Computed values

compound & space group & case & method & result \\
\hline
WP2 & Cmc21 & neutral P vacancy, site 4a at 0 0.43 0.88, P-rich & r2SCAN & unrelaxed formation energy E$_f$ 3.74 eV; change in total magnetic moment 0.0 μB \\
BaSr$_3$Ti$_4$O$_{12}$ & I4mm & neutral V$_{O}$ center, 8c site (0.25, 0.25, 0.51), under O-rich conditions & r2SCAN & unrelaxed formation energy E$_f$ 6.52 eV; change in total magnetic moment 0.0 μB \\
Hf$_4$Al$_3$ & P6/mmm & neutral V$_{Hf}$ center, lattice site 2e, (x, y, z) = (0, 0, 0.24), at the Hf-rich chemical potential & r2SCAN & unrelaxed formation energy E$_f$ 3.43 eV \\
Gd$_7$O$_{12}$ & R$\bar{3}$ & neutral V$_{Gd}$ center, 3a position, fractional coordinates 0, 0, 0, gadolinium-rich environment & r2SCAN & unrelaxed formation energy E$_f$ 13.58 eV; change in total magnetic moment -8 μB \\
CdZn$_3$Se$_4$ & P$\bar{4}$m2 & neutral V$_{Se}$ center, Wyckoff site 2g, x = 0, y = 0.5, z = 0.14, selenium-rich environment & r²SCAN+rVV10 & unrelaxed formation energy E$_f$ 4.19 eV; change in total magnetic moment 0.0 μB \\
La$_2$Cu(SeO$_3$)$_4$ & P2$_1$/c & neutral V$_{Se}$ center, lattice site 4e, (x, y, z) = (0.13, 0.17, 0.37), at the Se-rich chemical potential & r2SCAN & unrelaxed formation energy E$_f$ 7.99 eV; change in total magnetic moment 0.0 μB \\
Y4SiSe3 & I4/mmm & neutral Si vacancy, Si-rich & r2SCAN & unrelaxed formation energy E$_f$ 3.01 eV \\
Bi2(SeO3)3 & P21/c & neutral Bi vacancy, site 4e at 0.15 0.14 0.34, Bi-rich & r2SCAN & unrelaxed formation energy E$_f$ 9.37 eV; change in total magnetic moment 1 μB \\
Zr2CS MAX phase & P63/mmc & neutral Zr vacancy, Zr-rich & r2SCAN & unrelaxed formation energy E$_f$ 4.95 eV; change in total magnetic moment 0.0 μB \\
forsterite (magnesium orthosilicate) & - & neutral V$_{O}$ center, 4c site (0.41, 0.25, 0.27), under O-rich conditions & r2SCAN & unrelaxed formation energy E$_f$ 6.71 eV; change in total magnetic moment 0.0 μB \\
La$_2$Cu$_2$O$_5$ & Pbam & neutral V$_{Cu}$ center, Cu-rich chemical potentials & r2SCAN & unrelaxed formation energy E$_f$ 2.88 eV; change in total magnetic moment 1 μB \\
Sr$_6$YRh(BO$_3$)$_6$ & R$\bar{3}$ & neutral V$_{O}$ center, at (0.04, 0.16, 0.39), Wyckoff 18f, μ_O at the O-rich limit & r2SCAN & unrelaxed formation energy E$_f$ 5.83 eV; change in total magnetic moment 0.0 μB \\
zeta-Cu$_{10}$Sb$_3$ & - & neutral V$_{Cu}$ center, Wyckoff site 6h, x = 0.17, y = 0.05, z = 0.25, copper-rich growth & r2SCAN & unrelaxed formation energy E$_f$ -0.11 eV; change in total magnetic moment 0.0 μB \\
Ba3Ge4 & Cmmm & neutral Ba vacancy, site 4j at 0 0.34 0.5, Ba-rich & r2SCAN & unrelaxed formation energy E$_f$ 3.21 eV; change in total magnetic moment 0.0 μB \\
SrRuO$_4$ & I4$_1$/a & neutral V$_{O}$ center, O-rich chemical potentials & r2SCAN & unrelaxed formation energy E$_f$ 3.01 eV; change in total magnetic moment 0.0 μB \\
defect chalcopyrite zinc indium selenide & - & neutral V$_{Se}$ center, Se-rich chemical potentials & r²SCAN+rVV10 & unrelaxed formation energy E$_f$ 3.30 eV; change in total magnetic moment 0.0 μB \\